Computed values

Compound & Space group & Functional & Result \\
\hline
tetragonal NaPrCu$_{2}$F$_{8}$ & No. 97 & r2SCAN meta-GGA & nearest neighbours (Cu–F) 1.89 Å; nearest neighbours (Pr–F) 2.39 Å; nearest neighbours (Na–F) 2.42 Å \\
trigonal Pt$_{2}$SbSe$_{3}$ & No. 164 & r2SCAN meta-GGA & nearest neighbours (Pt–Se) 2.50 Å; nearest neighbours (Pt–Sb) 2.73 Å \\
triclinic CuZnGa$_{3}$ & No. 2 & r2SCAN meta-GGA & nearest neighbours (Cu–Ga) 2.38 Å; nearest neighbours (Zn–Ga) 2.45 Å \\
monoclinic Sr$_{2}$SmBiO$_{6}$ & No. 14 & r2SCAN meta-GGA & nearest neighbours (Bi–O) 2.10 Å; nearest neighbours (Sm–O) 2.30 Å; nearest neighbours (Sr–O) 2.51 Å \\
monoclinic Sr$_{2}$CuTaO$_{6}$ & No. 12 & r2SCAN meta-GGA & nearest neighbours (Cu–O) 1.84 Å; nearest neighbours (Ta–O) 1.95 Å; nearest neighbours (Sr–O) 2.45 Å \\
FeIn2SbO7 & Imma & r2SCAN+U & nearest neighbours (Sb–O) 1.95 Å; nearest neighbours (Fe–O) 2.01 Å; nearest neighbours (In–O) 2.13 Å \\
monoclinic FeZn$_{5}$ & No. 8 & r2SCAN meta-GGA & nearest neighbours (Fe–Zn) 2.55 Å; nearest neighbours (Zn–Zn) 2.59 Å \\
rhombohedral MgIn$_{12}$Sn$_{6}$ & No. 148 & r2SCAN meta-GGA & nearest neighbours (In–In) 3.05 Å; nearest neighbours (Mg–Sn) 3.07 Å \\